DFT results

| Compound | Space group | System | Method | Remark | Result | lab value |
|---|---|---|---|---|---|---|
| (111) L12 TaRh₃ surface | Pm-3m | 13.3 Å thick film | PBEsol | - | surface energy 2.8 J/m2 | - |
| HfZrCuSi₄ | - | (001) slab, approximately 7 Å thick, indexed in the ordered unit cell, with Au on the outermost Cu sites | HISS | - | work function 4.5 eV | - |
| (110) Hf₅Pd₃ surface | P4/mmm | 11.4 Å thick film | HSE06 | - | theoretical band gap 0.0 eV | - |
| Pt₉Sn₂Bi | P4/mmm | neutral carbon interstitial defect (Cᵢ), supercell of 24 atoms | PBEsol | - | density of states within about 0.4 eV of the Fermi level 0.515 states/eV per atom | - |
| Ta₂VSi₂ | P4/mbm | - | PET-OMat-S (machine-learned potential) | - | energy of formation -0.5 eV/atom | - |
| Ga₅NPAs₃ | Cm | - | HSE06 | - | energy of formation -0.4 eV/atom | - |
| Sc₂ZrAl₅ | I4/mmm | - | mBEEF | - | density of states within about 0.2 eV of the Fermi level 0.485 states/eV per atom | - |
| Ga₂Al₃ | R-3m | - | PBEsol | - | volume 17 Å³/atom | - |
| Y₄TaN₅ | I4 | - | HSEsol | - | theoretical band gap 0.0 eV | - |
| (11-20) YCu₂As₂ surface | P-3m1 | 4.0 Å thick film | PBEsol | - | density of states within about 0.2 eV of the Fermi level 0.618 states/eV per atom | - |
| Cd₅STe₂Se₂ | C2/m | - | PBEsol | - | volume 24 Å³/atom | - |
| (10-10) YAuO₂ surface | R-3m | 10.2 Å thick film | r2SCAN+D3(BJ) | - | surface energy 2.1 J/m2 | - |
| (100) CdHg₂S₃ surface | I-4m2 | 8.3 Å thick film | r2SCAN | - | surface energy 0.3 J/m2 | - |
| (11-20) SrSn₂Ge₂ surface | P-3m1 | 9.6 Å thick film | PBEsol | - | surface energy 0.6 J/m2 | - |
| α-trizinc divanadate | - | bismuth incorporated on the vanadium sublattice (Bi_V), sublattice concentration 1/4 | SCAN+rVV10 | doubtful: it includes the strain energy of another functional's geometry | substitution energy 7.4 eV | - |
| BaCaTe₄ | P4/nbm | - | HSE06 | - | volume 35 Å³/atom | - |
| (010) LiAuP₂ surface | C2/m | 14.5 Å thick film | r2SCAN | - | mean distance to the nearest neighbour 2.313 Å; distance between the film's outermost nuclei 13.54 Å; shortest distance between two atoms 2.139 Å | - |
| Mo4Pd5Pt3 | C2 | - | r2SCAN | - | mean distance from Pt to its 12 nearest neighbours 2.767 Å; mean distance from Pd to its 12 nearest neighbours 2.769 Å | - |
| Y2Co17 | R-3m | neutral Y vacancy, 38-atom cell | r2SCAN | - | density of states within about 0.4 eV of the Fermi level 0.882 states/eV per atom; spin polarisation near the Fermi level -67.49 %; net spin moment of the cell 59.21 μB; largest spin moment on one atom 2.030 μB | - |
| (10-11) indium sesquitelluride surface | R-3c | 12.2 Å thick film | PBEsol | - | theoretical smallest direct gap 0.429 eV | bulk In2Te3 (F-43m): smallest direct gap 1.14 eV (298 K) |
| HfTi₂Al₂ | - | (100) slab, around 7 Å in thickness, indices relative to the ordered structure's axes | HSE06 | - | theoretical band gap 0.0 eV | - |
| Mo₃Zn | Pm-3n | neutral oxygen interstitial defect (Oᵢ), 32-atom simulation cell, Mo-rich chemical potentials | HSE06 | doubtful: it includes the strain energy of another functional's geometry | defect formation energy 0.3 eV | - |
| MgV₂O₂F₈ | C2/m | nanosheet, 3-layer-thick film | HSE06+D3(BJ) | - | ionization energy 11.2 eV | - |
| Ag₂CuPO₄ | P1 | - | HSE06 | - | theoretical widest gap near the Fermi level 1.593 eV; theoretical gap between filled and empty levels 1.593 eV | - |
| CuAu-ordered CuInS2 | P-4m2 | Ge substituting for S, 1 in 16 | r2SCAN | - | lattice constant a 3.934 Å; lattice constant c 5.546 Å; mean distance from the doped site to its 4 nearest neighbours 2.518 Å; change in volume per atom 1.145 % | - |
| (10-10) RhGe₄ surface | P3₁21 | 8.9 Å thick film | HISS | doubtful: it includes the strain energy of another functional's geometry | surface energy 1.1 J/m2 | - |
| 15R-carborundum | - | gold incorporated on the silicon sublattice (Au_Si) (site 2 of 5), sublattice concentration 1/20 | HSE06 | doubtful | net spin moment of the cell 0.500 μB; largest spin moment on one atom 0.106 μB | - |
| Sn₃Te | P4/mmm | sulfur incorporated on the tellurium sublattice (S_Te), sublattice concentration 1/8 | PET-MAD-S 1.6 (machine-learned potential) | - | substitution energy -0.3 eV | - |
| MnPtCu2 | P4/mmm | Co substituting for Pt, 1 in 8 | PBEsol | - | density of states within about 0.4 eV of the Fermi level 0.409 states/eV per atom; spin polarisation near the Fermi level -23.40 %; net spin moment of the cell 36.45 μB; largest spin moment on one atom 3.818 μB | - |
| Sr₂CuS₃ | Immm | - | MS-PBEl | - | density of states within about 0.4 eV of the Fermi level 0.117 states/eV per atom | - |
| BiSbSe₃ | Pmn2₁ | - | PET-OMat-S+D3(BJ) (machine-learned potential) | - | lowest optical phonon at the zone centre (negative if imaginary) 19.04 cm⁻¹ | - |
| (11-20) TaTi₂SiC₄ surface | P3m1 | 6.5 Å thick film | HSE06 | doubtful: it includes the strain energy of another functional's geometry | surface energy 2.0 J/m2 | - |